clean (100) surface of TiN, reaction [C4H11O3Si]* + Ru(tmm)(CO)3 → [C4H11O3Si]Ru(tmm)(CO)2* + CO (Ru(tmm)(CO)3 = tricarbonyl(trimethylenemethane)ruthenium) at a full inhibitor layer of butyltrihydroxysilane (bound by Si(nBu)(OH)3 → SiC4H11O3* + ½ H2; 5.6 per nm²), 1.78 nm² slab cell, gas phase at 10 Pa
functional: transition-state theory on rev-vdW-DF2//r2SCAN+rVV10
remark: not checked against measurements; from a constrained structure, not a true saddle; its electronic state is in doubt; with estimated vibrations
Arrhenius activation energy of the surface reaction starting from the adsorbed state at 250 °C: 8.34 eV
decadic logarithm of the rate coefficient in s⁻¹ for reaction out of the adsorbed state at 250 °C: -69.1

SiOCH model surface of methylated a-SiO2 (2.8 Si-CH3/nm², 1.4 OH/nm²), reaction O-H* + HfCl4 → O-HfCl3* + HCl at a full inhibitor layer of (dimethylamino)trimethylsilane (bound by SiMe3(NMe2) + H* → SiC3H9* + C2H7N; 0.7 per nm²), 1.45 nm² slab cell, gas phase at 10 Pa
functional: transition-state theory on HSE06-D3(BJ)//r2SCAN+rVV10
remark: not checked against measurements; one patch of a glass that a learned potential made; the slab may have a lower form; with estimated vibrations
Arrhenius activation energy of the surface reaction starting from the adsorbed state at 250 °C: 0.64 eV
decadic logarithm of the rate coefficient in s⁻¹ for reaction out of the adsorbed state at 250 °C: 6.5
log10 of the rate constant of the reverse reaction in s⁻¹ at 250 °C: 9.1
−kB d ln k_des/d(1/T) of the gaseous product at 250 °C: 0.24 eV
250 °C desorption rate constant of the gaseous product, as log10(k/s⁻¹): 11.7
log10 γ (γ = reaction probability per collision) at 250 °C: -5.0

amorphous Si3N4 surface with 4.3 NH2 nm⁻² and 4.3 NH nm⁻², reaction N-H* + GeCl4 → N-GeCl3* + HCl, 1.16 nm² slab cell, gas phase at 10 Pa
functional: transition-state theory on HSE06-D3(BJ)//r2SCAN+rVV10
remark: r2SCAN+rVV10 missed its lab check on sticking probabilities; includes a surface proton's move; its edge-sharing tetrahedra may be unusually reactive; one patch of a glass that a learned potential made; the slab has a lower form
Arrhenius activation energy of the surface reaction starting from the adsorbed state at 250 °C: 0.75 eV
decadic logarithm of the rate coefficient in s⁻¹ for reaction out of the adsorbed state at 250 °C: 4.8

amorphous HfO2 surface with an OH density of 6.7 nm⁻², reaction O-H* + Hf(NMe2)4 → O-Hf(NMe2)3* + HNMe2 (Hf(NMe2)4 = tetrakis(dimethylamido)hafnium) at a full inhibitor layer of trichloro(propyl)silane (bound by Si(nPr)Cl3 + H* → SiC3H7Cl2* + HCl; 2.5 per nm²), 1.19 nm² slab cell, gas phase at 10 Pa
functional: transition-state theory on rev-vdW-DF2//r2SCAN+rVV10
remark: not checked against measurements; a higher saddle may lie on the way; a surface atom is drawn up, over an unknown barrier; an unconfirmed saddle; one patch of a glass that a learned potential made; with estimated vibrations
Arrhenius activation energy of the surface reaction starting from the adsorbed state at 250 °C: 1.96 eV
decadic logarithm of the rate coefficient in s⁻¹ for reaction out of the adsorbed state at 250 °C: -10.3
log10 γ (γ = reaction probability per collision) at 250 °C: -23.1

amorphous Al2O3 surface with an OH density of 7.2 nm⁻², reaction Mo(cht)(CO)3 → Mo(cht)(CO)2* + CO (Mo(cht)(CO)3 = tricarbonyl(cycloheptatriene)molybdenum) at a full inhibitor layer of (dimethylamino)trimethylsilane (bound by SiMe3(NMe2) + H* → SiC3H9* + C2H7N; 2.7 per nm²), less one molecule per cell,, 1.11 nm² slab cell, gas phase at 10 Pa
functional: transition-state theory on ωB97M-V//r2SCAN+rVV10
remark: not checked against measurements; an unconfirmed saddle; one patch of a glass that a learned potential made; the slab has a lower form; with estimated vibrations
Arrhenius activation energy of the surface reaction starting from the adsorbed state at 250 °C: 1.54 eV
decadic logarithm of the rate coefficient in s⁻¹ for reaction out of the adsorbed state at 250 °C: -1.8
log10 of the rate constant of the reverse reaction in s⁻¹ at 250 °C: 2.2
log10 γ (γ = reaction probability per collision) at 250 °C: -11.6

bare Ru(0001) surface, reaction Ru(PhEt)(Et-chd) → Ru(PhEt)* + Et-chd* (Ru(PhEt)(Et-chd) = (1-ethyl-1,4-cyclohexadiene)(ethylbenzene)ruthenium), 1.01 nm² slab cell, gas phase at 10 Pa
functional: transition-state theory on r2SCAN+rVV10
remark: this method missed its lab check on sticking probabilities; a higher saddle may lie on the way; crowded by its periodic images; the adsorbed molecule has a nearly broken bond
Arrhenius activation energy of the surface reaction starting from the adsorbed state at 250 °C: 1.38 eV
log10 of the frequency factor for reaction of the adsorbed molecule in s⁻¹ at 250 °C: 14.5
decadic logarithm of the rate coefficient in s⁻¹ for reaction out of the adsorbed state at 250 °C: 1.2

bare W(110) surface, reaction MoCl5 → MoCl4* + Cl* at a full inhibitor layer of iodoethane (bound by EtI → C2H4* + I* + ½ H2; 2.7 per nm²), less one molecule per cell,, 1.48 nm² slab cell, gas phase at 10 Pa
functional: transition-state theory on optB88-vdW//r2SCAN+rVV10
remark: not checked against measurements; an unconfirmed saddle; the inhibitors move aside, over an unknown barrier; the reference layer relaxed to a lower form; with estimated vibrations
Arrhenius activation energy of the surface reaction starting from the adsorbed state at 400 °C: 0.33 eV
decadic logarithm of the rate coefficient in s⁻¹ for reaction out of the adsorbed state at 400 °C: 10.8
log10(forward TOF / s⁻¹) at 400 °C, without the back reaction: 4.1